When spinel zinc indate is calculated with DFT-PBEsol, the average volume per atom is 12.9 Å³ per atom.